{"formula": "Mg3Y3Au2Cu", "sg": "P-62m", "case": "-1.2% biaxial strain in the (11-20) plane", "xc": "DFT-r2SCAN", "lattice strain perpendicular to the (11-20) planes [%]": 1.299}
{"formula": "TaScMg", "sg": "I4mm", "xc": "HSEsol", "computed energy gap [eV]": 0.00}
{"formula": "BiPdRh", "sg": "P4/nmm", "xc": "SCAN+rVV10", "computed energy gap [eV]": 0.00}
{"formula": "Fr2AsOF5", "sg": "I4mm", "xc": "r²SCAN+D4", "frequency of the lowest Γ-point optical mode (negative values denote imaginary frequencies) [cm^-1]": 47.88, "average high-frequency dielectric constant": 2.189, "directionally averaged long-wavelength refractive index": 1.480, "optical anisotropy Δn (ne − no)": 0.002}